Computed values

formula & space group & case & theory & remark & result \\
\hline
cubic BAs & F-43m & interstitial H next to interstitial H, charge 0, C3v symmetry & HSE06 at r2SCAN's lattice & the cell may be too small & H-As bond distance at the defect in the 64-site cell with one k-point 1.494 Å; smallest bond length r(H–B) at the defect centre (64-site cell, one-point Brillouin-zone sampling) 1.181 Å \\
zinc-blende GaAs & F-43m & interstitial H, charge +1, C3v symmetry & DFT (r2SCAN) & - & H-As bond distance at the defect in the 64-site cell with one k-point 1.533 Å; net integrated spin magnetization 0 μB \\